Computed values

With DFT (PBE), we obtain for Gd5Si3 [P63/mcm] a unit cell dimension a of 8.589 Å and a c of 6.403 Å. As measured, Gd5Si3 (P63/mcm) has a = 8.507 Å (Mn5Si3 type).
With HSE06 hybrid DFT, we obtain for otavite (cadmium carbonate) a single-crystal elastic constant C33 of 105 GPa, a single-crystal elastic constant C44 of 33.2 GPa and a single-crystal elastic constant C66 of 45.3 GPa.
With PBE0, we obtain for zinc-blende GaSb [F-43m] a single-crystal elastic constant C33 of 88.8 GPa, a single-crystal elastic constant C44 of 46.5 GPa and a single-crystal elastic constant C66 of 46.5 GPa. When GaSb (F-43m) is measured, the C44 is 43.16 GPa (single crystal, 298 K).
With PBE0, we obtain for α-magnesium hydride [P42/mnm] a ΔE_f of -0.23 eV atom⁻¹. In the lab, MgH2 (P42/mnm) shows a formation enthalpy of -74.6 kJ/mol.
With vdW-DF2, we obtain for Ba2CuTeO6 [C2/m] (remark: it relaxed far from the starting structure; without LO-TO splitting) a highest-frequency Γ mode without LO–TO splitting of 588 cm-1.
With HSE06+D3, we obtain for β-lead fluoride (remark: of the electrons alone, at long wavelengths) a refractive index (RI) of 1.75 and a Δn of 0.000. Experimentally, it has a refractive index of 1.818 (cubic, single crystal, at 400 nm).
Calculations on copper iron sulfide [I-42d] with BLYP (remark: without LO-TO splitting) yield a highest-frequency Γ mode without LO–TO splitting of 329 cm-1.
With rev-vdW-DF2, we obtain for Zn3In2S6 [P3m1] a ΔE_f of -0.68 eV atom⁻¹.